| Formula | Space group | System | Theory | Remark | Result |
|---|---|---|---|---|---|
| wurtz-stannite Ag2CdGeS4 | - | Ge 3d5/2 | HSE06 | - | binding energy with respect to the top of the valence band 29.69 eV |
| Ag2MgCr2O8 | Amm2 | - | r²SCAN | without LO-TO splitting | highest phonon wavenumber at q = 0 (without LO–TO splitting) 962 cm⁻¹ |
| MgTa2S4 | Imm2 | - | r2SCAN+SOC | The undoped crystal's own electrons and holes change the coefficient by 10 μV/K or more up to 10¹⁸ per cm³ at 300 K, up to 10¹⁹ at 600 K and up to 10²⁰ at 900 K, and the second set's often at heavier doping and lower temperature too. Those values, of which some even have their sign reversed, hang on the gap, and on giving electrons and holes the same relaxation time. r2SCAN usually makes a gap too narrow. HSE06 gives these bands a gap of 0.48 eV | undoped thermopower at room temperature with ∇T along a -108 uV/K; undoped thermopower at 600 K with ∇T along a -66 uV/K; undoped thermopower at 900 K with ∇T along a -33 uV/K; undoped thermopower at room temperature with ∇T along b -45 uV/K; undoped thermopower at 600 K with ∇T along b -59 uV/K; undoped thermopower at 900 K with ∇T along b -57 uV/K |
| dichromium pentoxide | Pmmn | at a temperature of 600 K | r2SCAN+U+rVV10 | - | cubic anharmonicity of the forces at classical thermal amplitudes as a percentage of the harmonic term 22; four-phonon scattering as a percentage of all scattering of heat-carrying phonons 27; Wigner coherence term as a percentage of total κL 14 |